appearance of H⁺ from gaseous CHFBr<sub>2</sub> under electron impact (co-products: CFBr<sub>2</sub> + 2 e⁻)
functional: ωB97M-V//ωB97X-D3(BJ)
thermochemical threshold energy at 0 K: 17.57 eV